Formula  System  Functional  Remark  d_min(F_ads-Zr_surf) [Å]  Largest adsorption-induced change in W-F bond length [Å]
WF6 adsorbed on fluorinated monoclinic ZrO2(-111), with 18.0 F per nm²  coverage 0.75 per nm², intact  r²SCAN+rVV10  the surface is metastable, as it has a lower form  2.47  0.055